With DFT-r2SCAN, we obtain for RhCsF4 (space group #15) a mass density of 5.28 g cm⁻³ and a cohesive energy (E_coh) of 3.87 eV atom⁻¹.